Simulation summary

NbCl5 adsorbed on α-cristobalite SiO2(101) with 4.9 single silanols per nm², coverage 0.61 per nm², intact / HSE06-D3//r²SCAN+rVV10 (remark: the same calculation in r2SCAN+rVV10 missed its lab check) / E_slab+ads − E_slab − E_ads,free: -1.13 eV